Relaxed structures from a DFT study of Ga on As's site at the Ga core of the perfect 60° dislocation in GaAs (F-43m)

They can include metastable forms and reference structures, such as a clean host or a free molecule. Learned potentials proposed many of the starting structures, and made any amorphous part.

The defect in the dipole's cell (As287Ga289), relaxed in r2SCAN:
576
Lattice="18.9511 -19.7375 -0.8986 22.6495 19.7375 0.508 0 0 16.0337" pbc="T T T"
As 24.815 -0.434 -0.238
As 23.005 -3.708 -0.001
Ga 18.331 -2.882 -0.008
Ga 25.313 -2.878 -0.011
Ga 23.177 -6.171 0.132
As 16.096 -3.756 0.082
Ga 29.763 -3.682 0.094
As 20.649 -16.859 0.213
Ga 23.028 -16.029 0.208
As 23.185 -13.565 0.235
Ga 25.547 -12.779 0.248
As 25.59 -10.296 0.224
Ga 20.929 -9.45 0.22
As 20.871 -6.991 0.158
As 27.936 -6.966 0.188
Ga 16.267 -6.195 0.221
Ga 30.309 -6.052 0.247
Ga 16.151 -16.011 0.274
As 16.284 -13.564 0.331
Ga 18.588 -12.732 0.267
As 18.625 -10.28 0.266
Ga 27.929 -9.465 0.261
Ga 14.069 -9.478 0.388
As 14.011 -7.057 0.391
Ga 11.644 -3.019 0.416
As 11.139 -0.645 0.381
As 11.785 -10.284 0.515
Ga 9.473 -6.368 0.624
Ga 33.603 -2.584 0.587
As 7.16 -7.048 0.729
As 9.47 -3.987 0.746
As 40.439 -0.431 0.671
Ga 36.012 0.518 0.706
As 33.602 -0.181 0.75
As 36.488 2.923 0.847
Ga 5.174 -2.855 0.879
Ga 32.135 3.982 1.016
Ga 34.444 7.049 0.966
As 5.713 -0.44 1.076
Ga 8.138 0.331 1.067
Ga 1.211 0.445 1.052
As 8.824 2.742 1.137
As 32.131 6.368 1.066
As 29.9 3.13 1.152
As 11.314 5.997 1.246
Ga 27.558 7.078 1.245
Ga 29.812 10.283 1.169
Ga 11.359 3.448 1.261
Ga 13.652 6.913 1.324
As 13.655 9.43 1.274
As 27.52 9.498 1.262
Ga 25.332 13.59 1.345
Ga 25.435 3.754 1.416
As 18.403 6.149 1.407
As 25.307 6.197 1.357
Ga 20.708 6.98 1.405
As 20.668 9.443 1.38
Ga 15.999 10.25 1.351
Ga 22.971 10.283 1.356
As 16.077 12.743 1.358
As 23.028 12.74 1.386
Ga 18.433 13.55 1.404
As 25.507 16.042 1.425
As 14.443 -0.547 1.537
As 16.251 2.83 1.459
As 23.205 2.861 1.502
Ga 18.552 3.682 1.488
As 18.641 16.018 1.474
Ga 21.017 16.87 1.473
As 21.359 -0.441 1.743
Ga 16.672 0.382 1.663
Ga 23.616 0.421 1.725
As 28.244 -0.314 1.803
As 19.514 -3.717 2.017
As 26.607 -3.637 2.049
Ga 21.789 -2.883 1.975
Ga 14.93 -2.931 2.068
Ga 28.989 -2.702 2.141
Ga 30.253 0.92 2.06
Ga 19.549 -16.017 2.228
Ga 22.044 -12.731 2.241
As 22.094 -10.266 2.226
Ga 24.424 -9.45 2.218
As 17.419 -7.013 2.225
As 24.391 -6.972 2.151
Ga 19.697 -6.171 2.154
Ga 26.72 -6.123 2.161
As 17.213 -16.873 2.267
As 19.714 -13.56 2.265
As 29.118 -10.324 2.286
Ga 17.484 -9.457 2.276
As 31.477 -6.925 2.302
Ga 15.183 -12.723 2.352
As 15.199 -10.291 2.378
Ga 12.869 -6.264 2.413
As 12.747 -3.852 2.4
Ga 10.638 -9.518 2.542
Ga 33.852 -6.179 2.454
As 10.612 -7.121 2.6
As 34.125 -3.679 2.638
Ga 36.556 -2.856 2.626
As 37.004 -0.416 2.706
Ga 39.384 0.432 2.692
Ga 6.073 -6.206 2.758
Ga 8.46 -3.094 2.792
Ga 32.555 0.749 2.819
As 6.159 -3.775 2.858
Ga 35.464 3.802 2.879
As 33.171 3.101 2.99
As 35.54 6.221 2.951
As 9.05 -0.728 3.093
As 2.279 -0.413 3.052
Ga 4.657 0.438 3.079
As 5.209 2.864 3.108
Ga 7.657 3.62 3.137
Ga 30.993 7.121 3.094
Ga 28.75 3.913 3.175
As 7.761 6.11 3.159
As 28.715 6.319 3.233
Ga 10.14 6.889 3.23
As 30.963 9.521 3.151
As 12.667 2.701 3.304
Ga 12.496 10.3 3.268
Ga 26.391 10.308 3.283
As 26.425 12.743 3.333
Ga 13.142 0.231 3.419
As 26.58 2.944 3.435
Ga 14.987 3.63 3.42
As 14.878 6.114 3.353
As 21.879 6.161 3.414
Ga 17.204 6.959 3.399
Ga 24.155 7.013 3.366
As 17.179 9.437 3.366
As 24.109 9.461 3.353
Ga 19.507 10.259 3.385
As 19.576 12.727 3.406
Ga 21.905 13.566 3.401
Ga 24.442 16.893 3.445
As 19.762 2.857 3.518
Ga 22.035 3.704 3.491
As 22.107 16.024 3.47
As 17.895 -0.448 3.714
Ga 20.154 0.409 3.705
Ga 27.022 0.536 3.74
As 24.815 -0.428 3.775
As 23.003 -3.706 4.012
Ga 18.332 -2.881 3.999
Ga 25.308 -2.871 4
Ga 23.18 -6.169 4.138
As 16.096 -3.755 4.089
As 20.655 -16.855 4.224
Ga 23.034 -16.021 4.217
As 23.194 -13.555 4.244
As 25.611 -10.27 4.232
Ga 20.928 -9.451 4.228
As 20.873 -6.991 4.166
As 27.964 -6.911 4.197
Ga 16.266 -6.194 4.229
As 30.355 -3.421 4.224
Ga 16.131 -16.029 4.284
As 16.278 -13.577 4.34
Ga 25.559 -12.762 4.256
Ga 18.583 -12.737 4.276
As 18.624 -10.283 4.275
Ga 27.958 -9.432 4.268
Ga 30.313 -5.989 4.27
Ga 14.068 -9.478 4.397
As 14.01 -7.057 4.4
Ga 11.642 -3.019 4.425
As 11.138 -0.644 4.395
As 11.783 -10.284 4.524
Ga 9.473 -6.368 4.632
Ga 32.853 -2.712 4.557
As 7.16 -7.047 4.738
As 40.446 -0.431 4.687
Ga 35.926 0.457 4.716
As 9.468 -3.987 4.754
As 33.511 -0.302 4.761
Ga 5.173 -2.855 4.888
As 36.466 2.877 4.857
Ga 32.133 3.98 5.027
Ga 34.442 7.05 4.977
As 5.714 -0.44 5.085
Ga 8.14 0.331 5.076
Ga 1.215 0.447 5.064
As 8.826 2.742 5.146
As 32.128 6.366 5.076
As 29.901 3.111 5.155
Ga 29.811 10.284 5.177
Ga 11.359 3.447 5.271
As 11.316 5.997 5.255
Ga 13.654 6.909 5.338
Ga 27.557 7.081 5.255
As 13.662 9.425 5.29
As 27.52 9.5 5.272
Ga 25.431 3.761 5.432
As 18.403 6.149 5.417
As 25.305 6.203 5.37
Ga 20.707 6.981 5.414
As 20.668 9.444 5.39
Ga 16.002 10.258 5.365
Ga 22.97 10.284 5.365
As 16.069 12.749 5.376
As 23.028 12.741 5.396
Ga 18.43 13.546 5.416
Ga 25.333 13.59 5.355
As 25.507 16.042 5.435
As 14.441 -0.547 5.544
As 16.25 2.83 5.467
As 23.203 2.863 5.512
Ga 18.551 3.683 5.497
As 18.673 16.011 5.518
Ga 21.034 16.869 5.497
Ga 16.67 0.382 5.67
Ga 23.61 0.421 5.734
As 21.355 -0.44 5.751
As 28.265 -0.353 5.782
As 19.511 -3.718 6.026
As 26.606 -3.652 6.049
Ga 21.785 -2.881 5.985
Ga 14.926 -2.931 6.074
Ga 28.957 -2.769 6.138
Ga 30.257 0.906 6.089
Ga 19.544 -16.018 6.235
Ga 22.044 -12.731 6.248
As 22.095 -10.266 6.234
Ga 24.426 -9.449 6.226
As 17.419 -7.014 6.233
As 24.391 -6.973 6.159
Ga 19.697 -6.171 6.161
Ga 26.721 -6.132 6.178
As 17.206 -16.879 6.274
As 19.713 -13.561 6.272
As 29.119 -10.317 6.295
Ga 17.483 -9.459 6.284
As 31.476 -6.891 6.313
Ga 15.181 -12.726 6.358
As 15.198 -10.293 6.386
Ga 12.868 -6.265 6.421
As 12.746 -3.854 6.407
Ga 33.849 -6.126 6.47
As 34.023 -3.637 6.535
Ga 10.636 -9.519 6.551
As 10.611 -7.122 6.609
Ga 36.456 -2.858 6.599
As 36.977 -0.428 6.706
Ga 39.361 0.426 6.695
Ga 6.073 -6.206 6.767
Ga 8.46 -3.095 6.801
Ga 32.561 0.738 6.808
As 6.159 -3.776 6.867
Ga 35.461 3.794 6.881
As 33.169 3.091 6.997
As 35.539 6.215 6.958
As 9.047 -0.728 7.103
As 2.281 -0.413 7.062
Ga 4.659 0.439 7.088
As 5.211 2.866 7.117
Ga 7.659 3.622 7.145
Ga 30.991 7.12 7.103
Ga 28.754 3.904 7.178
As 7.763 6.114 7.167
As 28.714 6.312 7.24
Ga 10.142 6.891 7.237
As 30.961 9.52 7.159
As 12.668 2.702 7.313
Ga 12.49 10.313 7.265
Ga 26.391 10.308 7.293
As 26.425 12.743 7.343
Ga 13.146 0.232 7.428
As 26.589 2.918 7.432
Ga 14.989 3.628 7.43
As 14.88 6.112 7.364
As 21.878 6.161 7.423
Ga 17.205 6.96 7.409
Ga 24.153 7.017 7.376
As 17.181 9.438 7.377
As 24.108 9.464 7.363
Ga 19.509 10.259 7.396
As 19.575 12.726 7.419
Ga 21.903 13.564 7.412
As 19.759 2.857 7.526
Ga 22.031 3.704 7.499
As 22.116 16.022 7.49
Ga 24.447 16.892 7.46
As 17.89 -0.449 7.72
Ga 20.148 0.41 7.712
Ga 27.035 0.5 7.734
As 24.814 -0.432 7.779
As 23.009 -3.708 8.014
Ga 18.322 -2.882 8.003
Ga 25.318 -2.872 8.01
Ga 23.18 -6.171 8.147
As 16.09 -3.758 8.095
As 20.65 -16.857 8.23
Ga 23.031 -16.023 8.225
As 25.608 -10.273 8.242
Ga 20.928 -9.452 8.236
As 20.873 -6.992 8.173
As 27.957 -6.918 8.213
Ga 16.264 -6.196 8.236
As 30.334 -3.436 8.203
Ga 16.125 -16.032 8.29
As 16.276 -13.579 8.347
As 23.192 -13.556 8.252
Ga 25.557 -12.764 8.265
Ga 18.581 -12.739 8.284
As 18.623 -10.285 8.282
Ga 27.955 -9.438 8.28
Ga 30.299 -5.993 8.285
Ga 14.066 -9.48 8.404
As 14.008 -7.059 8.407
Ga 11.644 -3.02 8.432
As 11.139 -0.645 8.396
As 11.782 -10.287 8.532
Ga 32.866 -2.742 8.528
Ga 9.473 -6.369 8.641
As 7.16 -7.049 8.747
As 40.434 -0.434 8.688
Ga 35.911 0.449 8.719
As 9.47 -3.987 8.763
As 33.501 -0.317 8.762
Ga 5.177 -2.855 8.899
As 36.462 2.87 8.862
Ga 32.132 3.975 9.032
Ga 34.441 7.046 8.983
As 5.715 -0.44 9.094
Ga 8.139 0.332 9.085
Ga 1.207 0.446 9.07
As 32.128 6.362 9.083
As 8.826 2.744 9.154
As 29.898 3.113 9.166
Ga 29.811 10.282 9.186
Ga 11.36 3.448 9.278
As 11.316 6 9.262
Ga 13.652 6.917 9.341
Ga 27.558 7.074 9.263
As 13.658 9.439 9.29
As 27.52 9.495 9.28
Ga 25.435 3.752 9.427
As 18.404 6.149 9.425
As 25.307 6.195 9.372
Ga 20.708 6.98 9.423
As 20.669 9.442 9.399
Ga 16 10.268 9.369
Ga 22.971 10.284 9.376
As 23.028 12.74 9.406
As 16.062 12.76 9.379
Ga 18.421 13.557 9.423
Ga 25.333 13.59 9.364
As 25.512 16.04 9.446
As 16.253 2.826 9.475
As 23.202 2.862 9.516
Ga 18.551 3.682 9.506
As 18.623 16.022 9.494
Ga 20.999 16.868 9.495
As 14.442 -0.548 9.554
Ga 16.672 0.379 9.68
Ga 23.605 0.421 9.738
As 21.349 -0.44 9.753
As 28.258 -0.353 9.79
As 19.5 -3.721 10.025
Ga 21.768 -2.883 9.977
As 26.591 -3.653 10.06
Ga 14.928 -2.932 10.084
Ga 28.942 -2.771 10.119
Ga 30.254 0.903 10.085
Ga 19.541 -16.02 10.242
As 22.093 -10.268 10.242
Ga 24.424 -9.452 10.236
As 17.416 -7.016 10.24
As 24.386 -6.976 10.169
Ga 19.693 -6.174 10.167
Ga 26.713 -6.133 10.192
As 17.203 -16.88 10.281
As 19.711 -13.563 10.28
Ga 22.042 -12.733 10.256
As 29.117 -10.321 10.305
Ga 17.481 -9.461 10.291
As 31.47 -6.892 10.323
Ga 15.179 -12.728 10.365
As 15.196 -10.295 10.393
Ga 12.868 -6.265 10.43
As 12.746 -3.853 10.417
Ga 33.842 -6.127 10.477
As 34.004 -3.638 10.547
Ga 10.636 -9.52 10.559
As 10.611 -7.122 10.617
Ga 36.441 -2.859 10.598
As 36.974 -0.431 10.709
Ga 39.359 0.425 10.699
Ga 6.074 -6.206 10.775
Ga 8.464 -3.095 10.81
Ga 32.56 0.737 10.802
As 6.162 -3.776 10.876
Ga 35.46 3.792 10.884
As 33.168 3.089 11.004
As 35.537 6.213 10.965
As 9.053 -0.729 11.11
As 2.278 -0.414 11.066
Ga 4.657 0.438 11.095
As 5.21 2.865 11.124
Ga 30.991 7.117 11.111
Ga 7.658 3.621 11.153
Ga 28.755 3.901 11.191
As 7.762 6.112 11.175
As 28.715 6.31 11.25
Ga 10.141 6.887 11.246
As 30.962 9.518 11.168
As 12.668 2.7 11.32
Ga 12.487 10.311 11.272
Ga 26.392 10.306 11.3
Ga 13.144 0.23 11.435
As 26.583 2.929 11.435
Ga 14.99 3.625 11.434
As 14.882 6.108 11.364
As 21.88 6.159 11.431
Ga 17.204 6.961 11.415
Ga 24.157 7.009 11.382
As 17.18 9.441 11.38
As 24.111 9.458 11.37
Ga 19.507 10.261 11.402
As 19.571 12.729 11.422
As 26.426 12.742 11.35
Ga 21.9 13.566 11.419
As 19.762 2.855 11.534
Ga 22.035 3.702 11.507
As 22.102 16.024 11.484
Ga 24.439 16.892 11.463
As 17.894 -0.449 11.73
Ga 20.153 0.408 11.722
Ga 27.015 0.52 11.733
As 24.801 -0.429 11.776
As 22.968 -3.715 12.005
Ga 18.33 -2.883 12.015
Ga 25.258 -2.877 11.995
As 16.095 -3.757 12.106
As 20.652 -16.857 12.237
Ga 23.032 -16.023 12.232
Ga 20.923 -9.455 12.243
As 20.864 -6.997 12.18
As 27.952 -6.922 12.222
Ga 16.265 -6.196 12.245
Ga 23.169 -6.176 12.154
As 30.288 -3.426 12.186
Ga 16.127 -16.031 12.298
As 23.191 -13.558 12.26
Ga 25.556 -12.766 12.274
Ga 18.58 -12.74 12.291
As 18.619 -10.287 12.29
As 25.606 -10.276 12.251
Ga 27.954 -9.442 12.291
Ga 30.294 -5.992 12.296
As 16.275 -13.579 12.355
Ga 14.067 -9.479 12.412
As 14.009 -7.059 12.416
Ga 11.645 -3.019 12.443
As 11.14 -0.644 12.413
As 11.782 -10.287 12.54
Ga 32.806 -2.711 12.505
Ga 9.473 -6.369 12.649
As 40.44 -0.433 12.69
Ga 35.925 0.452 12.722
As 7.161 -7.049 12.755
As 9.471 -3.987 12.772
As 33.508 -0.315 12.757
Ga 5.174 -2.855 12.904
As 36.462 2.874 12.868
Ga 32.132 3.972 13.039
Ga 34.441 7.047 12.989
As 5.713 -0.44 13.1
Ga 8.139 0.33 13.091
Ga 1.211 0.446 13.075
As 32.128 6.36 13.091
As 8.825 2.741 13.161
As 29.901 3.102 13.177
Ga 29.812 10.282 13.194
Ga 11.359 3.445 13.286
As 11.315 5.993 13.27
Ga 13.655 6.902 13.342
Ga 27.558 7.077 13.27
As 13.663 9.415 13.285
As 27.52 9.497 13.288
Ga 25.437 3.749 13.441
As 18.404 6.148 13.432
As 25.309 6.193 13.383
Ga 20.708 6.98 13.43
As 20.668 9.443 13.405
Ga 15.998 10.262 13.375
Ga 22.971 10.282 13.381
As 23.028 12.739 13.411
As 16.06 12.757 13.385
Ga 18.42 13.548 13.43
Ga 25.333 13.589 13.37
As 25.507 16.041 13.45
As 16.252 2.829 13.483
As 23.205 2.86 13.527
Ga 18.552 3.682 13.513
As 18.633 16.016 13.483
Ga 21.01 16.87 13.499
As 14.444 -0.547 13.562
Ga 16.673 0.381 13.688
Ga 23.613 0.419 13.749
As 21.357 -0.441 13.766
As 28.22 -0.335 13.765
As 19.51 -3.719 14.042
As 26.513 -3.665 14.012
Ga 21.784 -2.884 13.998
Ga 14.93 -2.931 14.093
Ga 28.832 -2.745 14.083
Ga 30.239 0.88 14.088
Ga 19.547 -16.019 14.249
As 22.087 -10.272 14.25
Ga 24.416 -9.459 14.244
As 17.417 -7.015 14.25
As 24.373 -6.985 14.175
Ga 19.695 -6.172 14.179
Ga 26.697 -6.144 14.197
As 17.21 -16.875 14.288
As 19.711 -13.562 14.288
Ga 22.04 -12.735 14.264
As 29.115 -10.332 14.313
Ga 17.482 -9.46 14.3
As 31.474 -6.953 14.313
Ga 15.18 -12.727 14.373
As 15.197 -10.294 14.402
Ga 12.869 -6.265 14.438
As 12.749 -3.854 14.425
Ga 33.834 -6.174 14.496
As 34.011 -3.659 14.504
Ga 10.637 -9.519 14.567
As 10.612 -7.122 14.626
Ga 36.503 -2.852 14.597
As 36.995 -0.418 14.715
Ga 39.38 0.43 14.705
Ga 6.073 -6.206 14.783
Ga 8.461 -3.095 14.818
Ga 32.56 0.726 14.784
As 6.159 -3.776 14.883
Ga 35.456 3.794 14.888
As 33.164 3.084 15.014
As 35.536 6.215 14.972
As 9.048 -0.728 15.119
As 2.278 -0.414 15.074
Ga 4.656 0.437 15.103
As 5.208 2.863 15.133
Ga 30.992 7.119 15.118
Ga 7.656 3.618 15.16
Ga 28.753 3.905 15.194
As 7.759 6.107 15.183
As 30.963 9.52 15.176
As 12.668 2.701 15.329
As 28.715 6.313 15.256
Ga 10.138 6.883 15.252
Ga 12.495 10.28 15.263
Ga 26.392 10.307 15.308
Ga 13.145 0.231 15.445
Ga 14.988 3.629 15.445
As 14.878 6.113 15.377
As 21.879 6.16 15.439
Ga 17.204 6.958 15.422
Ga 24.155 7.012 15.39
As 17.179 9.437 15.387
As 24.11 9.46 15.378
Ga 19.507 10.259 15.41
As 19.575 12.727 15.428
As 26.425 12.743 15.358
Ga 21.904 13.565 15.425
As 19.762 2.856 15.543
As 26.588 2.924 15.452
Ga 22.035 3.703 15.516
As 22.106 16.023 15.491
Ga 24.441 16.892 15.469
As 17.895 -0.448 15.74
Ga 20.155 0.408 15.731
Ga 27.031 0.508 15.753
